Simulation summary

According to WC, a (0001) film of AuAg3 (about 9 Å thick) has a work function of 4.72 eV. At the r²SCAN+D3(BJ) level, the (110) surface of IrO2 (P42/mnm) (12.6 Å film) shows a work function of 6.03 eV. At the DFT (PBEsol) level, the (1 1 0) face of L10 NiFe (t_film = 5.2 Å) shows a work function of 4.76 eV. According to HSEsol, the (11-20) face of rhombohedral GeC (R-3m, rhombohedral) (t_film = 9.8 Å) has a work function of 4.60 eV. According to PBE+D3, the (0001) surface of SnGe (R-3m) (14.1 Å film, hydrogen-capped) has a work function of 4.47 eV. At the DFT (LDA) level, the (100) surface of ZrNiSi2 (Pmn21) (5.8 Å film) shows a work function of 4.40 eV. At the vdW-DF-C09 level, the (10-10) surface of NiAs-type PtSb (P63/mmc) (7.3 Å film) shows a work function of 4.68 eV. At the optB88-vdW level, the (0 1 0) face of orthorhombic PtSi (Pnma, orthorhombic) (t_film = 7.2 Å) shows a work function of 5.12 eV. Measurements on PtSi (Pnma) find a work function of 5.4 eV (approximate mid-value of reported values). At the RPBE level, the (0001) face of trigonal MoGaSi (P3212, trigonal) (t_film = 6.6 Å) shows a work function of 4.01 eV. According to DFT (LDA), the (101) surface of CsMn2P2 (I4/mmm) (3.7 Å film) has a work function of 4.16 eV. At the DFT (PBE) level, the (001) surface of FeB (Pnma) (7.9 Å film) shows a work function of 4.58 eV. As measured, FeB (Pnma) has a work function of 3.6 eV. According to DFT (PBEsol), the (1 0 0) face of tetragonal BaCu2PAs (I4mm, tetragonal) (t_film = 4.1 Å) has a work function of 4.50 eV. At the DFT (PBEsol) level, the (11-20) face of hexagonal NbP (P-6m2, hexagonal) (t_film = 9.9 Å) shows a work function of 4.09 eV. According to DFT (LDA), a free-standing 2D crystal of monoclinic CuGaSTe (Pm, monoclinic) (2-layer) (remark: doubtful) has a work function of 4.98 eV. At the DFT (r2SCAN) level, the (0 0 1) face of rocksalt NbC (Fm-3m, cubic) (t_film = 4.5 Å) shows a work function of 3.31 eV. Experimentally, NbC (Fm-3m) has a work function of 3.8 eV. At the DFT (LDA) level, a (0001)-oriented film of Au2InGa2 (roughly 13 angstroms thick, using the ordered phase's crystallographic axes, outermost gallium atoms replaced by aluminum) shows a work function of 4.32 eV.